Simulation summary

With DFT-r2SCAN, we obtain for the (310) surface plane of Mg3AlN (magnesium aluminum nitride) (Pm-3m, no. 221) a work function of 3.5 eV.